Calculated properties

- BiAlS2 (P3m1): r²SCAN+rVV10 single-layer thickness (outermost atoms, center to center) 5.11 Å, monolayer strain on release from the crystal 0.8 %, interlayer spacing in the crystal 8.05 Å, minimum interatomic separation between neighbouring layers 3.47 Å
- strontium orthoplumbate (Sr2PbO4) (Pbam), (010) facet, O-terminated, with Sr beneath, from the bulk band edges: hybrid DFT (HSE06) ionization potential (IP) 5.10 eV
- K6Na3GaSb4 (potassium sodium gallium antimonide) (P63/mmc), hydrogen interstitial defect: r²SCAN+rVV10 with HSE06 band edges transition level (1−/1+) above Ev 0.77 eV, transition level (1−/1+) below Ec 0.60 eV
- silicon (Si), indium at a substitutional site paired with aluminum at a substitutional site: hybrid DFT (HSE06) acceptor level (1−/0) above Ev 0.63 eV, acceptor level (1−/0) below Ec 0.52 eV, double acceptor level (2−/1−) above Ev 1.13 eV, double acceptor level (2−/1−) below Ec 0.01 eV